First-principles data

The Sb recoil in antimony telluride (tetradymite structure, bonded to 6 Te, 140-atom cell at 0 K, at r2SCAN+rVV10's lattice, kicked about 3° off the line of one of its bonds, away from that neighbour, 3° from pointing at a bonded neighbour, 127° from the c axis, on a line that passes 0.2 Å from the Te atom 3.2 Å ahead, one trajectory after a recoil of 22.6 eV) was studied in r2SCAN molecular dynamics, where its recoil atom kinetic energy after 6.76 fs equals 22.26 eV, its recoil atom kinetic energy after 10.56 fs equals 21.59 eV, its recoil atom kinetic energy after 16.42 fs equals 18.87 eV, its recoil atom kinetic energy after 22.98 fs equals 11.48 eV, its recoil atom kinetic energy after 35.27 fs equals 0.36 eV and its recoil atom kinetic energy after 51.51 fs equals 0.25 eV.
Within r2SCAN molecular dynamics, the In recoil in indium phosphide [F-43m] (bonded to 4 P, 144-atom cell at 0 K, kicked along [-1 -0.72 0.65], 11° from pointing at a bonded neighbour, on a line that passes 0.5 Å from the P atom 2.5 Å ahead, one trajectory after a recoil of 17.2 eV) is found to have a recoil atom kinetic energy after 834.49 fs of 0.11 eV.